According to DFT-r2SCAN, Cu2ZnSnSTe3 [Cm, #8] has a density of states within about 0.2 eV of the Fermi energy of 0.043 states/eV per atom. According to DFT-PBEsol, Zr5Si2C3 [R-3m, #166] has a density of states within about 0.2 eV of the Fermi energy of 0.295 states/eV per atom, a Hill shear modulus of 115.8 GPa, a polycrystalline Young's modulus (Hill) of 283.7 GPa, a second-order elastic constant C11 of 311.0 GPa, a second-order elastic constant C12 of 89.63 GPa and a second-order elastic constant C13 of 109.8 GPa. According to DFT-r2SCAN, Ni3In2 [P-3m1] has a density of states within about 0.2 eV of the Fermi energy of 0.775 states/eV per atom. According to DFT-r2SCAN, ordered LaAl0.75In0.25 [C2/m, #12] has a density of states within about 0.2 eV of the Fermi energy of 0.469 states/eV per atom, a Hill shear modulus of 34.28 GPa, a polycrystalline Young's modulus (Hill) of 84.93 GPa, a ν_VRH of 0.239, a longitudinal wave speed cL in a polycrystal of 4.194 km/s and a vt (polycrystal) of 2.456 km/s. According to HISS, HfMo3C2N2 [C2/m, #12] has a density of states within about 0.2 eV of the Fermi energy of 0.078 states/eV per atom. At the SCAN+rVV10 level, SnMo2Se2Te4 [P3m1, #156] shows a density of states within about 0.2 eV of the Fermi energy of 0.206 states/eV per atom. According to r2SCAN+SOC, Ta4AlW5 [P4/mmm, #123] (+1.2% equibiaxial strain in (100)) has a density of states within about 0.2 eV of the Fermi energy of 0.665 states/eV per atom. According to rSCAN, Hf2Zr3N4 [P-3m1, #164] (P = 3 GPa) has a density of states within about 0.2 eV of the Fermi energy of 0.383 states/eV per atom. According to DFT-PBEsol, MoRu4Co3 [Cmm2, #35] (P = 1.5 GPa) has a density of states within about 0.2 eV of the Fermi energy of 1.156 states/eV per atom, a DOS spin polarization near EF of 3.65 % and a highest spin magnetic moment among all atomic sites of 0.545 Bohr magnetons. According to DFT-HSE06, PtRu8 [I4/mmm, #139] (in the PtNi8 lattice) has a density of states within about 0.2 eV of the Fermi energy of 0.638 states/eV per atom. At the optB88-vdW level, IrPtNiSi3 [Pmm2, #25] (in the CoPtNiSi3 lattice) shows a density of states within about 0.2 eV of the Fermi energy of 0.458 states/eV per atom. According to DFT-r2SCAN, ScHfN [P-6m2, #187] (P = 2.5 GPa) has a density of states within about 0.2 eV of the Fermi energy of 0.350 states/eV per atom.